1. As₂Se₃ (C2/m, No. 12), (201) facet: r2SCAN+rVV10 surface energy γ 0.2 J/m²
2. double perovskite NiMnIn₂O₆, (11-3) facet: r2SCAN+U surface energy γ 1.5 J/m²
3. Mg₂MnGa₃ (Cmcm, No. 63), (110) facet: r2SCAN surface energy γ 0.8 J/m²
4. Fe₁₃Si₂ (P-1, No. 2), (001) facet: r2SCAN surface energy γ 2.4 J/m²
5. InGa₇O₁₂ (P-1, No. 2), (110) facet: r2SCAN surface energy γ 0.6 J/m²
6. Ag₂InGaSe₄ (I-4, No. 82), (110) facet: r2SCAN (remark: perhaps lowered by a distortion) surface energy γ 0.6 J/m²
7. LaV₃O₉ (P2₁/m, No. 11), (010) facet: r2SCAN surface energy γ 0.5 J/m²
8. Ca₂HfO₄ (Pbam, No. 55), (111) facet: r2SCAN surface energy γ 1.2 J/m²
9. Ba3Lu2O6 (I4/mmm), (001) surface: r2SCAN surface energy γ 0.7 J/m²
10. tetragonal CsN₃, (101) facet: r2SCAN surface energy γ 0.2 J/m²
11. Sc5O6 (C2/m), (001) surface: r2SCAN surface energy γ 1.5 J/m²
12. PbCu2O2 (C2/c), (001) surface: r2SCAN+rVV10 surface energy γ 0.9 J/m²